DFT results

We ran r2SCAN+rVV10 on amorphous In91W9 oxide (remark: a learned potential made the glass) and found that its harmonic specific heat at 100 K is 0.163 J/g·K, its harmonic specific heat at 150 K is 0.233 J/g·K, its harmonic specific heat at 200 K is 0.286 J/g·K, its harmonic specific heat at 250 K is 0.324 J/g·K, its harmonic specific heat at 300 K is 0.352 J/g·K and its harmonic specific heat at 400 K is 0.386 J/g·K.